Calculated properties

1. SrCaPt4Sb4 (space group P4/nmm), 2 + 2 superlattice: MS-PBEl density of states within about 0.4 eV of the Fermi level 0.460 states/eV per atom
2. orthorhombic SnCuNiCo (space group #38), periodic 1/1 multilayer: DFT (PBEsol) density of states within about 0.4 eV of the Fermi level 0.909 states/eV per atom, spin polarisation near the Fermi level -5.84 %, largest spin moment on one atom 0.358 μB
3. Nb4Cr2IrRh (space group P4/mmm), 2 + 2 superlattice: DFT (r2SCAN) density of states within about 0.4 eV of the Fermi level 0.735 states/eV per atom
4. monoclinic PtPdNi2Si2 (space group #11), periodic 2/2 multilayer: mBEEF density of states within about 0.4 eV of the Fermi level 0.192 states/eV per atom
5. Cr2Mn3Al (space group P4/mmm): hybrid DFT (HSE06) density of states within about 0.4 eV of the Fermi level 0.258 states/eV per atom
6. monoclinic Ga4AsPSb2 (space group #12), periodic 1/1 multilayer: hybrid DFT (HSE06) density of states within about 0.4 eV of the Fermi level 0.349 states/eV per atom
7. trigonal NbZrC (space group #156), periodic 3/3 multilayer: HSEsol density of states within about 0.4 eV of the Fermi level 0.499 states/eV per atom
8. tetragonal GaInAl2Mn4 (space group #123), periodic 1/1 multilayer: DFT (PBEsol) density of states within about 0.4 eV of the Fermi level 0.559 states/eV per atom, spin polarisation near the Fermi level -35.10 %, largest spin moment on one atom 2.412 μB, magnetocrystalline anisotropy (positive for an easy axis) 0.142 meV/atom, magnetocrystalline anisotropy per volume (positive for an easy axis) 1.677 MJ/m³, orbital moment of the most magnetic element 0.023 μB
9. monoclinic Zr2ScLaP4 (space group #10), periodic 1/1 multilayer: HSEsol density of states within about 0.4 eV of the Fermi level 0.313 states/eV per atom
10. Mo3Cd (space group Pm-3n): OFR2 (remark: doubtful: the average over energy may be far from the value at the Fermi level itself, and can even change the other way) density of states within about 0.4 eV of the Fermi level 0.657 states/eV per atom
11. orthorhombic Ru2TiTa (space group #51), periodic 1/1 multilayer: vdW-DF3-opt2 density of states within about 0.4 eV of the Fermi level 0.741 states/eV per atom
12. PdRu (space group P-3m1), 2 + 2 superlattice: DFT (r2SCAN) density of states within about 0.4 eV of the Fermi level 1.091 states/eV per atom